First-principles data

We ran GGA-PBEsol on the band of the Al-O stretch of OH bonded to two Al (the higher in wavenumber of 2 such; 3 modes per cell) at the reacting site after the step O-H* + Hf(MeCp)2Me(OMe) → O-Hf(MeCp)2(OMe)* + CH4 on hydroxylated α-Al2O3(0001) with a bridging OH density of 15.3 nm⁻² (lateral cell size 1.4 nm²) (remark: not checked against measurements; the product may have lower forms; rough, from few k-points) and found that its infrared intensity (per cell, summed over both in-plane directions) is 1000 km/mol.
When the band of the bend of OH bonded to Si (the higher in wavenumber of 2 such; one mode per cell) at the reacting site after the step O-H* + O-Hf(OH)3* → (O)2Hf(OH)2* + H2O (earlier: HfCl4 binds at O-H and loses Cl as HCl, then H2O replaces the grafted group's Cl with OH, releasing HCl (three times)) on a-SiO2 (4.1 OH/nm²) (lateral cell size 1.5 nm²) is calculated with GGA-PBEsol (remark: not checked against measurements; one small patch, and a learned potential made the glass; the product may have lower forms), the infrared intensity (per cell, field normal to the surface) is 0.1 km/mol.
We ran r2SCAN+rVV10 on the band of the Si-H stretch of SiH bonded to Ge and two Si (one mode per cell) beside the reacting site before the step Si2H6(g) → Si2H5* + H* (at two bonded surface atoms (bare Si and bare Ge)) on otherwise H-saturated Si(110) surface (lateral cell size 1.3 nm²) (remark: not checked against measurements) and found that its infrared intensity (per cell, field normal to the surface) is 10 km/mol.
We ran GGA-PBEsol on the band of the Si-N stretch of NH2 bonded to Si (mixed with the bend of NH bonded to two Si; motion of the slab's own bonds; 2 modes per cell) at the reacting site after the step N-HfCl3* + NH3 → N-HfCl2(NH2)* + HCl (earlier: HfCl4 binds at N-H and loses Cl as HCl) on (0001) surface of β-Si3N4 bearing 6.0 NH2 and 6.0 NH per square nanometer (lateral cell size 1.5 nm²) (remark: not checked against measurements; the product may have lower forms; rough, from few k-points) and found that its infrared intensity (per cell, summed over both in-plane directions) is 270 km/mol.
When the band of the antisymmetric Mo-C stretch of C bonded to three Mo, O and W (the 3rd highest in wavenumber of 3 such; one mode per cell) at the reacting site after the step W(CO)6 → W(CO)5* + CO* on pristine Mo(110) (lateral cell size 1.1 nm²) is calculated with GGA-PBEsol (remark: not checked against measurements; the product may have lower forms), the infrared intensity (per cell, field normal to the surface) is 0.0 km/mol.
We ran rev-vdW-DF2 on the band of the antisymmetric Hf-O stretch of O bonded to four Hf (one mode per cell) at the reacting site after the step HfCl3* → HfCl2* + Cl* (earlier: HfCl4 dissociates at its bond to Cl) on pristine m-HfO2(-111) surface (lateral cell size 1.3 nm²) (remark: not checked against measurements; the product may have lower forms; less sure, as it couples to atoms that were held) and found that its infrared intensity (per cell, field normal to the surface) is 18 km/mol.
When the band of the Ga-O stretch of OH bonded to Ga (the higher in wavenumber of 2 such; one mode per cell) at the reacting site before the step O-H* + HfCl4 → O-HfCl3* + HCl on a-InGaZnO4 (6.9 OH/nm²) (lateral cell size 1.2 nm²) is calculated with GGA-PBEsol (remark: not checked against measurements; one small patch, and a learned potential made the glass), the infrared intensity (per cell, field normal to the surface) is 21 km/mol.
We ran r2SCAN+rVV10 on the band of the rock of CH3 bonded to N (mixed with the antisymmetric N-C stretch of CH3 bonded to N; the 2nd highest in wavenumber of 3 such; 6 modes per cell) at the reacting site after the step Ti(NMe2)4 → Ti(NMe2)3* + NMe2* on bare Ru(0001) (1.0 nm² cell) (remark: not checked against measurements; the product may have lower forms) and found that its infrared intensity (per cell, field normal to the surface) is 1.3 km/mol.